compound  functional  result
Ni(cyclo[C(CHCH3)CHCHCHCH])(EtCp) adsorbed on Ni-terminated δ-Ni2Si(100) (axes b < a < c)  rev-vdW-DF2  minimum bond length from adsorbed-species nickel to surface silicon 2.31 Å; nearest-neighbour distance from adsorbate Ni to surface Ni 2.56 Å; minimum bond length from adsorbed-species carbon to surface nickel 2.03 Å; longest C-C bond length in the adsorbate 1.53 Å; maximum Ni-C bond length within the adsorbate 2.22 Å
atomic Ni adsorbed on Ni/Si-terminated NiSi(111)  rev-vdW-DF2  minimum bond length from adsorbed-species nickel to surface silicon 2.20 Å; nearest-neighbour distance from adsorbate Ni to surface Ni 2.44 Å